First-principles data

- Ti2W (space group I4/mmm), -3% biaxial strain in the (001) plane: HSE minimum optical phonon frequency ω_min at the Γ point (imaginary modes negative) 192.8 cm-1
- Cu2SiSe2Te (space group Imm2): GGA-PBEsol formation energy -0.2 eV/atom
- ZrS2 (space group P63mc): HSE06+D3(BJ) theoretical VBM–CBM gap 1.8 eV [measured: ZrS2 (C6, P-3m1): band gap 1.68 eV (indirect)]
- Fe2Pb2OS2F2 (space group No. 139): PBEsol+SOC total magnetic moment per atom 0.9 μB per atom